1. fluorinated m-HfO2(-111) slab with 18.3 F atoms per nm² of surface, surface Hf atom (bonded to 4 F and O, and to 2 N of the adsorbate; 0.3 Å above the adsorbate-free surface's top heavy atom) beside intact adsorbed Sn(NMe2)4, adsorbed at a surface density of 0.76 × 10¹⁴ per cm²: HSE06 ΔSCF on r2SCAN+rVV10 geometries (remark: its lab check passed, but had no case like this; the surface is metastable, as it has a lower form; its calibration, in a metal, may not carry over; a bond of the surface opens; less sure, as electrons probably drifted into a level that the hole pulls down; less sure for a transition metal in a compound) BE(Hf 4f7/2) relative to E_vac of the surface prior to adsorption (single-line experimental calibration) 24.75 eV